Ta2O5 (space group Pmmn), (100) surface, 9.6 Å film | PBEsol | ⟨dNN⟩: 1.916 Å | film thickness (nucleus to nucleus): 8.609 Å | minimum atomic pair distance r_min: 1.858 Å
Ruddlesden-Popper barium orthostannate, (001) surface plane, thickness t = 13.2 Å | LDA | ⟨dNN⟩: 2.228 Å | film thickness (nucleus to nucleus): 10.62 Å | minimum atomic pair distance r_min: 2.022 Å
N6 Sc5 Y1 (space group C2/m), (100) surface plane, thickness t = 9.6 Å | LDA | ⟨dNN⟩: 2.089 Å | film thickness (nucleus to nucleus): 8.005 Å | minimum atomic pair distance r_min: 1.994 Å
Al2 In1 Mg1 Si2 (space group Pmn21), (100) surface plane, thickness t = 4.0 Å | LDA | ⟨dNN⟩: 2.524 Å | film thickness (nucleus to nucleus): 3.526 Å | minimum atomic pair distance r_min: 2.423 Å